Simulation summary

1. monoclinic intermetallic Ba₂Ag₂In (C2/m): DFT-r2SCAN Ba 5d partial density of states at the Fermi level per eV per Ba atom 0.64, Ag 4d partial density of states at the Fermi level per eV per Ag atom 0.034, In 5s partial density of states at the Fermi level per eV per In atom 0.040, In 5p partial density of states at the Fermi level per eV per In atom 0.62
2. Fr2LuAgBr6 (Fm-3m): r2SCAN+rVV10 m_e* 0.29 m0